We ran LAK on r2SCAN geometries on an O atom (neighbours Zn at 1.97 Å (which has 4 O), Zn at 2.03 Å (5 O), In at 2.18 Å (5 O), In at 2.26 Å (6 O); 2.44 Å from the defect) at interstitial H (charge 0; as H on metal; nearest metals Zn at 1.7 Å, Zn at 1.8 Å, In at 2.3 Å, In at 2.7 Å and Zn at 3.5 Å) in amorphous ternary oxide containing indium and zinc in a mole ratio of 1 to 2 (remark: a learned potential made the glass; this form is never the stable one in HSE06) and found that its net s spin on the atom (in its PAW sphere) is 0.003 electrons and its net p spin on the atom (in its PAW sphere) is 0.071 electrons.
We ran CCSD(T)//ωB97X-D3(BJ) on the gas-phase ion-pair formation e⁻ + MoOCl(OEt) → MoO(OEt)⁺ + Cl⁻ + e⁻ (remark: not checked against measurements; some of this molecule's thresholds have a large triples correction) and found that its thermochemical threshold energy at 0 K is 8.39 eV.
We ran harmonic transition-state theory on rev-vdW-DF2 on Me-amd* + SiCl2* formation from SiCl2N(C(CH3)(NCH3))(CH3)* on (111)-oriented, Si-terminated CoSi2 (Me-amd: N,N'-dimethylacetamidinate) (remark: this method missed its lab check on barriers) and found that its log10 of the forward rate constant in s⁻¹ (200 °C) is 4.6, its log10 of the forward rate constant in s⁻¹ (300 °C) is 6.0, its log10 of the forward rate constant in s⁻¹ (400 °C) is 6.9 and its log10 of the backward rate constant in s⁻¹ (300 °C, per site at unit coverages) is 8.3.
We ran r2SCAN with semicore states on an O atom (bonded to 3 In at 2.11 to 2.22 Å) in amorphous In-Zn oxide (In:Zn = 1:1) (defect-free, quenched sample 4) (remark: such values missed their lab check; a learned potential made the glass) and found that its quadrupole coupling C_Q of ¹⁷O is 3.05 MHz.
When the reaction Si-H* + B2H6 → Si-B2H5* + H2 (ligand exchange on a hydrogen-ended surface) on 2×1-reconstructed Si(100) with each dimer atom terminated by one H (1.18 nm² slab cell) is calculated with HSE06-D3(BJ)//r2SCAN+rVV10 (remark: not checked against measurements; other bonds change too), the reaction energy (from the separated reactants to the separated products) is -0.06 eV, the reaction energy (from the separated reactants to the adsorbed products, before desorption) is -0.12 eV and the desorption energy of the gaseous product is 0.06 eV.
When the reaction Cu(dmap)2* → Cu(CH3N(CH3)CH2CH(CH2)O)(dmap)* + H* on Al-terminated θ-CuAl2(001) precovered with 15.9 Al per nm² (1.83 nm² cell, dmap: 1-dimethylamino-2-propoxide) is calculated with RPBE//rev-vdW-DF2 (remark: an adsorbed state may be short-lived; the surface itself rearranges; only an estimate, as no saddle converged), the activation barrier from the adsorbed reactant is 2.56 eV.
We ran ωB97M-V/C-PCM//B3LYP-D4 with no outer waters on the aqueous equilibrium [Zr(HPO4)(OH)2(H2O)3] + H3PO4 ⇌ [Zr(HPO4)(H2PO4)(OH)(H2O)4] (ligand, in any protonation state: phosphate) (remark: not checked against measurements, and ωB97M-V/SMD's mean absolute error on binding constants is 8.1 log units) and found that its log10 of the equilibrium constant at 25 °C is 6.4.
We ran r2SCAN+rVV10 on the reaction N-H* + MoO2Cl2 → N-MoO2Cl* + HCl at a full inhibitor layer of 1,2-ethanedithiol (bound by ethanedithiol + NH2* → C2H5S2* + NH3; 3.4 per nm²), less one molecule per cell, on NH2/NH-terminated amorphous Si3N4 (4.3 NH2/nm², 4.3 NH/nm²) (lateral cell area: 1.16 nm²) (remark: an unconfirmed saddle; one patch of a glass that a learned potential made; the reference layer relaxed to a lower form; the slab has a lower form) and found that its Bader charge of the reacting H atom at the transition state is 0.38 e, its Bader charge of the reacting Mo atom at the transition state is 2.53 e and its Bader charge of the reacting Cl atom at the transition state is -0.45 e.
We ran DFT (r2SCAN) on a Ge dangling bond (backed by two O and one Ge) with added H near the interface of GeO2 on Ge(001) (model 2) (1.2 Å from interface 1 on the amorphous GeO2 side) (remark: one site in one model; a lower structure may be missing; not checked against measurements) and found that its binding energy (positive if bound) relative to a free H atom (charge 0 before and after) is 3.24 eV, its binding energy (positive if bound) relative to a free H atom (Fermi level at the VBM of Ge) is 2.93 eV, its binding energy (positive if bound) relative to a free H atom (Fermi level at mid-gap of Ge) is 3.06 eV and its binding energy (positive if bound) relative to a free H atom (Fermi level at the CBM of Ge) is 3.11 eV.
We ran HSE06 on r2SCAN geometries on a Zn atom (bonded to 4 O; 3.97 Å from the defect) at interstitial H (charge -1; as H on metal; nearest metals Zn at 1.7 Å, Zn at 1.7 Å, Zn at 2.9 Å, In at 2.9 Å and Zn at 3.1 Å) in amorphous ternary oxide containing indium and zinc in a mole ratio of 1 to 3 (remark: such values missed their lab check; a learned potential made the glass; usually not the lowest form at this charge) and found that its quadrupole coupling C_Q of ⁶⁷Zn is 31.7 MHz.
We ran r2SCAN+rVV10 on Ni/Al(111) (single adatom) (without surface reaction) (remark: this method missed its lab check) and found that its binding energy against the free atom (positive if bound) is 3.86 eV.
When a single gas-phase pair of neutral Br and Sn atoms (lowest-energy state found, ratio of the interatomic potential to the unscreened nuclear repulsion) is calculated with scalar-relativistic r2SCAN (remark: not checked against measurements), the screening function (2.2 Å apart) is -0.000247.
We ran rev-vdW-DF2//r2SCAN+rVV10 on tris(dimethylamino)(methyl)silane adsorbed on amorphous Al2O3 with 7.2 OH per nm² (1.11 nm² cell) (remark: not checked against measurements; one patch of a glass that a learned potential made; the slab has a lower form) and found that its molecular adsorption energy (negative if bound) is -1.00 eV.
When OH-terminated MgO(111) (initial bridging hydroxyl density 13.1 nm⁻²) with 13.1 OH/nm² exchanged for Cl (lateral cell area of 0.92 nm²) is calculated with r2SCAN+rVV10 (remark: a rebuilt layer, which a real surface needn't reach), the highest occupied level of the slab's upper half (relative to vacuum) is -7.44 eV.
We ran LAK on r2SCAN geometries on an O atom (bonded to 1 In, 2 Ga and 1 Zn; 3.75 Å from the defect) at interstitial H (charge +1; as a hydroxyl; nearest metals Zn at 2.4 Å, Zn at 2.4 Å, In at 2.7 Å, In at 3.4 Å and Ga at 3.5 Å) in amorphous 2:2:1 indium-gallium-zinc oxide (remark: such values missed their lab check; a learned potential made the glass) and found that its quadrupole coupling C_Q of ¹⁷O is 2.65 MHz.
We ran optB88-vdW//r2SCAN+rVV10 on HfCl4 adsorbed on a full inhibitor layer of hexanethiol (bound by HexSH → C6H13S* + ½ H2; 5.7 per nm²) on bare Ru(0001) (1.57 nm² cell) (remark: not checked against measurements) and found that its molecular adsorption energy (negative if bound) is -0.40 eV.
We ran rev-vdW-DF2//r2SCAN+rVV10 on a rearranged form of hydroxylated hexagonal La2O3(0001), with OH, after replacing 5.0 OH per nm² by F (1.20 nm² cell) and found that its shift of the vacuum level from the unmodified surface (against the potential deep in the slab) is 0.58 eV.
We ran DFT-LDA on charge-compensated Y/Ga co-doped polar orthorhombic Hf0.5Zr0.5O2 (Pca2_1) with Y on 3.12% and Ga on 3.12% of cation sites and vacancies on 1.56% of O sites (stress-free, single Hf15Zr15YGaO63 special quasirandom structure, lowest-barrier path found without constraints for polarization reversal in 32 formula units) (remark: not checked against measurements) and found that its switching barrier is 30.1 meV per formula unit.
When the RuOCl3 + Cl⁺ + 2e⁻ channel in the electron ionization of gas-phase RuOCl4 is calculated with r2SCAN-D4//ωB97X-D3(BJ) (remark: not checked against measurements), the thermochemical threshold energy at 0 K is 14.77 eV.
When CHC/C54-TiSi2(111) (Si-terminated) is calculated with rev-vdW-DF2, the net Bader charge on the adsorbate is -2.46 e, the work function change on adsorption (one adsorbate per 1.36 nm²) is -0.08 eV and the highest harmonic wavenumber of the adsorbate is 2927 cm-1.
When a single gas-phase pair of neutral S and Cu atoms (pair energy minus the sum of the isolated-atom energies, lowest state found) is calculated with scalar-relativistic r2SCAN (remark: not checked against measurements), the interaction energy (1.1 Å apart) is 35.08 eV, the interaction energy (1.2 Å apart) is 21.16 eV, the interaction energy (1.3 Å apart) is 12.01 eV, the interaction energy (1.4 Å apart) is 5.981 eV, the interaction energy (1.5 Å apart) is 2.059 eV and the interaction energy (1.6 Å apart) is -0.414 eV.
When the reaction tBuCOOH → C5H10O2(CH3)* (in which the surface's Si-C bond parts, with what it took from the surface in brackets; tBuCOOH = pivalic acid) on methyl-functionalized amorphous SiO2 (model of SiOCH) with 2.8 Si-CH3/nm² and 1.4 OH/nm² (lateral cell area: 1.45 nm²) is calculated with ωB97M-V//r2SCAN+rVV10 (remark: r2SCAN+rVV10 missed its lab check on barriers; one patch of a glass that a learned potential made; the slab may have a lower form), the activation barrier (from the adsorbed state) is 3.35 eV and the transition-state energy (relative to the separated reactants) is 2.44 eV.
When PF2 adsorbed on Ru/Si-terminated CsCl-type RuSi(110) is calculated with rev-vdW-DF2, the shortest bond from adsorbate P to surface Ru is 2.29 Å and the F-P bond length within the adsorbate is 1.60 Å.
When a proton bound to O at the 180° domain wall on (100) in tetragonal BaTiO3 (with a and b clamped to SrTiO3, charge +1, defect at (0.5, 0, 0.5) of the non-polar parent's cell, one defect per 65 Å² of wall, wall moving held flat) is calculated with PBEsol on r2SCAN+rVV10 geometries (remark: not checked against measurements; the path didn't fully converge; uncorrected for its images' field, which can attract the wall), the barrier for the wall to step through the defect (easier direction) is 0.402 eV, the barrier for the wall to step through the defect (harder direction) is 0.402 eV, the highest overall climb for the wall to pass the defect (easier direction) is 0.402 eV and the highest overall climb for the wall to pass the defect (harder direction) is 0.402 eV.